At the r²SCAN+rVV10 level, tetrakis(dimethylamido)hafnium adsorbed on a full inhibitor layer of hexanethiol (bound by HexSH → C6H13S* + ½ H2; 5.7 per nm²), less one molecule per cell, on clean Ru(0001) (1.57 nm² supercell) shows a shortest intermolecular H···H contact (molecule to inhibitor) of 2.17 Å, a precursor Hf height above the top non-hydrogen atom of the undisturbed layer of 2.3 Å and a Bader net charge of the adsorbate of 0.01 e.